Computed values

Formula & Case & Method & Remark & Result \\
\hline
amorphous indium gallium zinc oxide with an atomic ratio of In:Ga:Zn = 3:2:1 & O atom (bonded to 1 In, 1 Ga and 1 Zn; 3.62 Å from the defect) at an O vacancy holding two H (charge 0; as two H on metals; the missing O was bonded to 2 In and 1 Zn; nearest metals In at 2.0 Å, Zn at 2.3 Å, In at 2.4 Å, Ga at 2.8 Å and Ga at 3.4 Å) & HSE06 on r2SCAN geometries & such values missed their lab check; a learned potential made the glass & quadrupole coupling C_Q of ¹⁷O 3.73 MHz \\
amorphous indium gallium zinc oxide with an atomic ratio of In:Ga:Zn = 2:1:1 & O atom (of a hydroxyl; neighbours Ga at 1.84 Å (which has 4 O), In at 2.12 Å (5 O); H at 1.018 Å; 1.02 Å from the defect) at interstitial H (charge -1; as a hydroxyl; nearest metals Ga at 2.4 Å, Zn at 2.5 Å, In at 2.6 Å, Zn at 2.7 Å and Ga at 3.1 Å) & HSE06 on r2SCAN geometries & such values missed their lab check; a learned potential made the glass; metals trap two of the electrons, and in HSE06 such forms are almost never as stable as charge +1; includes a lasting rearrangement of the glass & quadrupole coupling C_Q of ¹⁷O 5.45 MHz; field-gradient asymmetry η 0.31 \\
a-InGaZnO4 obtained at a quenching rate of 270 K ps⁻¹ & O atom (bonded to 2 Ga and 1 Zn; to 1 In, 1 Ga and 1 Zn without the defect; 3.95 Å from the defect) at an O vacancy holding one H (charge -1; as H on metal; the missing O was bonded to 1 In, 1 Ga and 2 Zn; nearest metals Zn at 1.8 Å, In at 2.0 Å, Ga at 2.2 Å, Zn at 2.3 Å and In at 3.4 Å) & r2SCAN meta-GGA & such values missed their lab check; a learned potential made the glass; it may ionize in a larger cell; metals trap two of the electrons, and in HSE06 such forms are almost never as stable as charge +1; includes a lasting rearrangement of the glass & quadrupole coupling C_Q of ¹⁷O 5.18 MHz; field-gradient asymmetry η 0.53 \\
amorphous indium gallium zinc oxide with an atomic ratio of In:Ga:Zn = 5:1:3 & O atom (of a hydroxyl; neighbours Zn at 2.02 Å (which has 4 O), In at 2.30 Å (5 O), In at 2.55 Å (6 O); H at 0.975 Å; 0.97 Å from the defect) at interstitial H (charge -1; as a hydroxyl; nearest metals Zn at 2.6 Å, In at 2.6 Å, Zn at 3.0 Å, In at 3.0 Å and In at 3.2 Å) & HSE06 on r2SCAN geometries & such values missed their lab check; a learned potential made the glass; it may ionize in a larger cell; metals trap two of the electrons, and in HSE06 such forms are almost never as stable as charge +1; includes a lasting rearrangement of the glass & quadrupole coupling C_Q of ¹⁷O -5.80 MHz; field-gradient asymmetry η 0.39 \\
amorphous In-Ga-Zn oxide (In:Ga:Zn = 1:1:4) & O atom (bonded to 4 Zn at 1.97 to 2.07 Å), defect-free, quenched sample 3 & HSE06 on r2SCAN geometries & such values missed their lab check; a learned potential made the glass; the sign means little, as η is near 1 & quadrupole coupling C_Q of ¹⁷O 3.42 MHz \\
amorphous indium gallium zinc oxide with an atomic ratio of In:Ga:Zn = 5:1:6 & O atom (bonded to 2 In, 1 Ga and 1 Zn; 3.24 Å from the defect) at an O vacancy (charge +2; the missing O was bonded to 2 In and 1 Ga; nearest metals In at 2.2 Å, Ga at 2.5 Å, Zn at 3.2 Å, Zn at 3.3 Å and In at 3.3 Å) & LAK on r2SCAN geometries & such values missed their lab check; a learned potential made the glass; includes a lasting rearrangement of the glass & quadrupole coupling C_Q of ¹⁷O 3.67 MHz \\
amorphous In-Ga-Zn oxide (In:Ga:Zn = 3:1:2) & O atom (bonded to 2 In and 2 Zn; 3.43 Å from the defect) at interstitial H (charge -1; as a hydroxyl; nearest metals Ga at 2.4 Å, In at 2.6 Å, In at 2.7 Å, Zn at 3.3 Å and In at 3.6 Å) & HSE06 on r2SCAN geometries & such values missed their lab check; a learned potential made the glass; it may ionize in a larger cell; metals trap two of the electrons, and in HSE06 such forms are almost never as stable as charge +1 & quadrupole coupling C_Q of ¹⁷O 2.15 MHz \\
non-crystalline Ga-Zn oxide of metal composition Ga:Zn = 1:5 & O atom (bonded to 1 Ga and 3 Zn at 1.88 to 2.28 Å), defect-free, quenched sample 1 & r2SCAN meta-GGA & such values missed their lab check; a learned potential made the glass & quadrupole coupling C_Q of ¹⁷O 3.38 MHz; field-gradient asymmetry η 0.59 \\
amorphous indium gallium zinc oxide with an atomic ratio of In:Ga:Zn = 2:3:1 & O atom (bonded to 2 In and 1 Ga; 3.80 Å from the defect) at an O vacancy holding one H (charge +1; as H on metal; the missing O was bonded to 2 In, 1 Ga and 1 Zn; nearest metals Ga at 1.8 Å, In at 2.1 Å, Zn at 2.5 Å, In at 2.5 Å and In at 3.6 Å) & LAK on r2SCAN geometries & such values missed their lab check; a learned potential made the glass & quadrupole coupling C_Q of ¹⁷O 4.84 MHz \\
non-crystalline In-Ga oxide of metal composition In:Ga = 1:1 & O atom (bonded to 1 In and 2 Ga; 3.01 Å from the defect) at interstitial H (charge -1; as a hydroxyl; nearest metals Ga at 2.5 Å, In at 2.7 Å, Ga at 2.8 Å, In at 3.1 Å and Ga at 3.3 Å) & LAK on r2SCAN geometries & such values missed their lab check; a learned potential made the glass; it may ionize in a larger cell; metals trap two of the electrons, and in HSE06 such forms are almost never as stable as charge +1; includes a lasting rearrangement of the glass & quadrupole coupling C_Q of ¹⁷O 3.71 MHz \\
amorphous In-Ga-Zn oxide (In:Ga:Zn = 4:1:1) & O atom (bonded to 2 In and 2 Ga; to 1 In and 2 Ga without the defect; 2.67 Å from the defect) at an O vacancy holding two H (charge 0; as two H on metals; the missing O was bonded to 3 In and 1 Ga; nearest metals In at 2.2 Å, In at 2.2 Å, In at 2.2 Å, Ga at 2.3 Å and In at 3.1 Å) & r2SCAN meta-GGA & such values missed their lab check; a learned potential made the glass & quadrupole coupling C_Q of ¹⁷O 2.43 MHz; field-gradient asymmetry η 0.87 \\
amorphous In-Zn oxide (In:Zn = 1:2) & O atom (bonded to 3 In and 1 Zn; 2.68 Å from the defect) at an O vacancy (charge +2; the missing O was bonded to 4 In; nearest metals In at 2.1 Å, In at 2.2 Å, In at 2.4 Å, In at 2.8 Å and Zn at 3.0 Å) & HSE06 on r2SCAN geometries & such values missed their lab check; a learned potential made the glass; includes a lasting rearrangement of the glass; the sign means little, as η is near 1 & quadrupole coupling C_Q of ¹⁷O -3.21 MHz \\